Simulation summary

A sheet of alpha-GeSe (Pnma) (2 layers) was studied in rev-vdW-DF2, where its mean nearest-neighbor separation equals 2.554 angstrom, its distance between the outermost atomic planes equals 8.119 angstrom and its mean interlayer d-spacing equals 5.545 angstrom. rhombohedral Tl₃AsSe₃(112̄0) surface (R3m, rhombohedral) (thickness t = 9.7 Å) was studied in PBEsol, where its mean nearest-neighbor separation equals 2.663 angstrom, its distance between the top and bottom atomic planes of the slab equals 8.559 angstrom and its minimum distance between any two atoms equals 2.378 angstrom. Within PBEsol, tetragonal ordered In₀.₅Al₀.₅N(110) surface (I4̄2d, tetragonal) (thickness t = 5.0 Å) is found to have a mean nearest-neighbor separation of 1.890 angstrom, a distance between the top and bottom atomic planes of the slab of 3.688 angstrom and a minimum distance between any two atoms of 1.804 angstrom. trigonal InGa₂As₂Bi(112̄0) surface (P3m1, trigonal) (thickness t = 8.6 Å) was studied in PBE, where its mean nearest-neighbor separation equals 2.591 angstrom, its distance between the top and bottom atomic planes of the slab equals 8.028 angstrom and its minimum distance between any two atoms equals 2.481 angstrom. orthorhombic ordered Hf₀.₅Ti₀.₅Si(100) surface (Pmn2₁, orthorhombic) (thickness t = 3.7 Å) was studied in PBEsol, where its mean nearest-neighbor separation equals 2.515 angstrom, its distance between the top and bottom atomic planes of the slab equals 2.141 angstrom and its minimum distance between any two atoms equals 2.419 angstrom. CrB-type CaSi(001) surface (thickness t = 7.8 Å) was studied in PBE, where its mean nearest-neighbor separation equals 2.746 angstrom, its distance between the top and bottom atomic planes of the slab equals 6.245 angstrom and its minimum distance between any two atoms equals 2.375 angstrom. Within PBE, trigonal HgZnBiBr(112̄0) surface (P3m1, trigonal) (thickness t = 7.0 Å) is found to have a mean nearest-neighbor separation of 2.691 angstrom, a distance between the top and bottom atomic planes of the slab of 5.318 angstrom and a minimum distance between any two atoms of 2.642 angstrom. Within rev-vdW-DF2, a two-dimensional structure of hexagonal BN (P6̄m2, hexagonal) (2 layers thick) is found to have a mean nearest-neighbor separation of 1.450 angstrom, a distance between the outermost atomic planes of 3.300 angstrom and a mean interlayer d-spacing of 3.299 angstrom. orthorhombic RuNiGeSi(010) surface (Pmn2₁, orthorhombic) (thickness t = 16.5 Å) was studied in r²SCAN, where its mean nearest-neighbor separation equals 2.357 angstrom, its distance between the top and bottom atomic planes of the slab equals 15.52 angstrom and its minimum distance between any two atoms equals 2.317 angstrom. orthorhombic MgCuP(100) surface (Pnma, orthorhombic) (thickness t = 6.5 Å) was studied in PBEsol, where its mean nearest-neighbor separation equals 2.395 angstrom, its distance between the top and bottom atomic planes of the slab equals 5.668 angstrom and its minimum distance between any two atoms equals 2.276 angstrom. C49 HfGe₂(001) surface (thickness t = 5.6 Å) was studied in PBEsol, where its mean nearest-neighbor separation equals 2.643 angstrom, its distance between the top and bottom atomic planes of the slab equals 3.951 angstrom and its minimum distance between any two atoms equals 2.526 angstrom. Within PBEsol, monoclinic InTl₂GaSe₄(110) surface (P2/m, monoclinic) (thickness t = 13.6 Å) is found to have a mean nearest-neighbor separation of 2.599 angstrom, a distance between the top and bottom atomic planes of the slab of 13.70 angstrom and a minimum distance between any two atoms of 2.366 angstrom. β-LiAg(110) surface (Pm3̄m, cubic) (thickness t = 11.2 Å) was studied in PBE, where its mean nearest-neighbor separation equals 2.709 angstrom, its distance between the top and bottom atomic planes of the slab equals 9.265 angstrom and its minimum distance between any two atoms equals 2.645 angstrom. Within PBEsol, orthorhombic PtNiGeSi(100) surface (Pmn2₁, orthorhombic) (thickness t = 8.7 Å) is found to have a mean nearest-neighbor separation of 2.344 angstrom, a distance between the top and bottom atomic planes of the slab of 7.306 angstrom and a minimum distance between any two atoms of 2.215 angstrom. trigonal ordered In₀.₅Ga₀.₅Sb(112̄0) surface (P3m1, trigonal) (thickness t = 6.7 Å) was studied in PBEsol, where its mean nearest-neighbor separation equals 2.684 angstrom, its distance between the top and bottom atomic planes of the slab equals 5.105 angstrom and its minimum distance between any two atoms equals 2.618 angstrom. C16 Zr₂Ni(101) surface (I4/mcm, tetragonal) (thickness t = 8.2 Å) was studied in PBE, where its mean nearest-neighbor separation equals 2.621 angstrom, its distance between the top and bottom atomic planes of the slab equals 6.637 angstrom and its minimum distance between any two atoms equals 2.546 angstrom. Within PBEsol, perovskite LaTiO₃(001) surface (Pnma, orthorhombic) (thickness t = 5.5 Å) is found to have a mean nearest-neighbor separation of 2.006 angstrom, a distance between the top and bottom atomic planes of the slab of 4.553 angstrom and a minimum distance between any two atoms of 1.863 angstrom. cubic FeSe₂(001) surface (Pa3̄, cubic) (thickness t = 5.7 Å) was studied in PBEsol (remark: doubtful), where its mean nearest-neighbor separation equals 2.289 angstrom, its distance between the top and bottom atomic planes of the slab equals 4.185 angstrom and its minimum distance between any two atoms equals 2.285 angstrom. A (010) thin film of ordered Ba₀.₅Sr₀.₅ (roughly 13 Å in thickness, a {110} face of the cubic parent, outermost barium substituted with potassium) was studied in PBEsol, where its mean nearest-neighbor separation equals 4.077 angstrom, its distance between the outermost atomic planes equals 11.41 angstrom and its separation between a replacement atom and the closest atom in the rest of the thin film equals 4.244 angstrom. Heusler Ru₂FeSn(110) surface (thickness t = 6.5 Å) was studied in PBEsol, where its mean nearest-neighbor separation equals 2.581 angstrom, its distance between the top and bottom atomic planes of the slab equals 4.911 angstrom and its minimum distance between any two atoms equals 2.538 angstrom. The (100) surface of RuCoSi2 (P21) (4.6 Å film) was studied in PBEsol, where its mean nearest-neighbor separation equals 2.308 angstrom, its distance between the top and bottom atomic planes of the slab equals 3.329 angstrom and its minimum distance between any two atoms equals 2.298 angstrom. Within PBE, B3 ZnO(110) surface (thickness t = 8.2 Å) is found to have a mean nearest-neighbor separation of 1.941 angstrom, a distance between the top and bottom atomic planes of the slab of 6.527 angstrom and a minimum distance between any two atoms of 1.871 angstrom. orthorhombic CoFe(100) surface (Cmmm, orthorhombic) (thickness t = 7.0 Å) was studied in PBEsol, where its mean nearest-neighbor separation equals 2.365 angstrom, its distance between the top and bottom atomic planes of the slab equals 5.502 angstrom and its minimum distance between any two atoms equals 2.340 angstrom. hexagonal LaHg₂(112̄0) surface (P6/mmm, hexagonal) (thickness t = 5.0 Å) was studied in PBEsol (remark: doubtful), where its mean nearest-neighbor separation equals 3.137 angstrom and its minimum distance between any two atoms equals 3.077 angstrom. Within PBEsol, orthorhombic ZnSn₂O₅(001) surface (Cmcm, orthorhombic) (thickness t = 5.1 Å) is found to have a mean nearest-neighbor separation of 1.967 angstrom, a distance between the top and bottom atomic planes of the slab of 3.756 angstrom and a minimum distance between any two atoms of 1.902 angstrom. trigonal Al₃PAs₂(112̄0) surface (P3m1, trigonal) (thickness t = 6.0 Å) was studied in r²SCAN, where its mean nearest-neighbor separation equals 2.386 angstrom, its distance between the top and bottom atomic planes of the slab equals 4.457 angstrom and its minimum distance between any two atoms equals 2.316 angstrom. rhombohedral Mg₂HgZn₂Te₅(112̄0) surface (R3m, rhombohedral) (thickness t = 4.5 Å) was studied in PBE, where its mean nearest-neighbor separation equals 2.668 angstrom, its distance between the top and bottom atomic planes of the slab equals 3.029 angstrom and its minimum distance between any two atoms equals 2.595 angstrom. monoclinic WGeSi(010) surface (Cm, monoclinic) (thickness t = 4.6 Å) was studied in PBEsol, where its mean nearest-neighbor separation equals 2.532 angstrom, its distance between the top and bottom atomic planes of the slab equals 3.597 angstrom and its minimum distance between any two atoms equals 2.495 angstrom. Within PBEsol, a (10-10) film of PdCrSb2 (about 7 Å thick, with P for the outermost Sb) is found to have a mean nearest-neighbor separation of 2.494 angstrom, a distance between the outermost atomic planes of 4.467 angstrom and a separation between a replacement atom and the closest atom in the rest of the thin film of 2.383 angstrom. A two-dimensional structure of monoclinic ordered Sb₂Se₁.₅Te₁.₅ (Cm, monoclinic) (2 layers thick) was studied in r²SCAN+D3(BJ), where its mean nearest-neighbor separation equals 2.908 angstrom, its distance between the outermost atomic planes equals 17.23 angstrom and its mean interlayer d-spacing equals 10.10 angstrom. Within PBEsol, rhombohedral ordered SnSe₀.₂Te₀.₈(112̄0) surface (R3̄m, rhombohedral) (thickness t = 8.8 Å) is found to have a mean nearest-neighbor separation of 2.908 angstrom, a distance between the top and bottom atomic planes of the slab of 6.857 angstrom and a minimum distance between any two atoms of 2.764 angstrom. Within PBEsol, the (11-20) surface of Sn3C2Ge (P3m1) (7.6 Å film) is found to have a mean nearest-neighbor separation of 2.225 angstrom, a distance between the top and bottom atomic planes of the slab of 7.188 angstrom and a minimum distance between any two atoms of 2.102 angstrom.